Task: estimate the RPBE result for grain-boundary diffusion of N along the Σ11 (113)[11̄0] symmetric tilt boundary of fcc Ag (remark: the same calculation in r2SCAN missed its lab check).
Answer: [11̄0] diffusion activation energy, migration plus any defect formation 0.53 eV, [332̄] diffusion activation energy, migration plus any defect formation 0.69 eV, activation energy difference relative to bulk diffusion, along the easiest direction 0.03 eV and activation energy of the triple product sδD_gb minus that of bulk diffusion (easiest direction) -0.24 eV

Task: estimate the DFT-PBEsol result for Th diffusion in bulk fcc Ir (remark: the same calculation in r2SCAN missed its lab check).
Answer: activation enthalpy of diffusion, including any defect formation enthalpy 3.38 eV

Task: estimate the DFT-PBEsol result for Zn diffusing along the (112̄2)[11̄00] STGB of hcp Ru (remark: the same calculation in r2SCAN missed its lab check).
Answer: [11̄00] diffusion activation energy, migration plus any defect formation 4.27 eV, [112̄3̄] diffusion activation energy, migration plus any defect formation 3.75 eV, activation energy difference relative to bulk diffusion, along the easiest direction -1.24 eV and activation energy of the triple product sδD_gb minus that of bulk diffusion (easiest direction) -1.59 eV

Q: What does DFT (r2SCAN) give for Te diffusion along the coincidence interface of Rh(111) with Al-terminated α-Al2O3(0001) (matched at 3:1 surface cells, rotated by 30°, Al2O3 strained by -2.2% and -2.2%) (remark: this method missed its lab check; an idealized interface; the cell's two interfaces act on each other across the thin layer)?
A: The [1̄01] diffusion activation energy, migration plus any defect formation is 1.95 eV, the [12̄1] diffusion activation energy, migration plus any defect formation is 1.95 eV, the activation energy difference relative to bulk diffusion, along the easiest direction is -1.18 eV and the activation energy of the triple product sδD_gb minus that of bulk diffusion (easiest direction) is -2.00 eV.

Task: estimate the DFT-PBEsol result for diffusive transport of titanium along the Σ5[001](310) symmetric tilt GB in tungsten (bcc) (remark: the same calculation in r2SCAN missed its lab check).
Answer: [001] diffusion activation energy, migration plus any defect formation 3.66 eV, [13̄0] diffusion activation energy, migration plus any defect formation 3.66 eV, activation energy difference relative to bulk diffusion, along the easiest direction -1.63 eV and activation energy of the triple product sδD_gb minus that of bulk diffusion (easiest direction) -1.54 eV

Q: What does DFT (r2SCAN) give for lateral Sn diffusion within the coincidence-lattice interface of Cu(111) on N-terminated TiN(111) (matched at 4:3 surface cells, rotated by 30°, TiN strained by -2.4% and -2.4%) (remark: this method missed its lab check; an idealized interface)?
A: The [1̄01] diffusion activation energy, migration plus any defect formation is 1.14 eV, the [12̄1] diffusion activation energy, migration plus any defect formation is 1.14 eV, the activation energy difference relative to bulk diffusion, along the easiest direction is -0.54 eV and the activation energy of the triple product sδD_gb minus that of bulk diffusion (easiest direction) is -0.58 eV.

Task: estimate the DFT-PBEsol result for diffusive transport of oxygen along the Σ5[001](310) symmetric tilt GB in tantalum (bcc) (remark: the same calculation in r2SCAN missed its lab check).
Answer: [001] diffusion activation energy, migration plus any defect formation 1.09 eV, [13̄0] diffusion activation energy, migration plus any defect formation 1.09 eV, activation energy difference relative to bulk diffusion, along the easiest direction 0.06 eV and activation energy of the triple product sδD_gb minus that of bulk diffusion (easiest direction) -0.41 eV